- Na4Pd3AuPb4 (C222): PBEsol formation energy -0.27 eV/atom
- orthorhombic Ga<sub>2</sub>TeS (Fmmm): LDA (remark: doubtful: it includes the strain energy of another functional's geometry) formation energy -0.31 eV/atom
- cubic Ba<sub>7</sub>CaHf<sub>8</sub>O<sub>24</sub> (Pm-3m): PBE formation energy -3.35 eV/atom
- hexagonal Pt<sub>6</sub>GeSi<sub>2</sub> (P-62m): MACE-MPA-0 (machine-learned potential) formation energy -0.51 eV/atom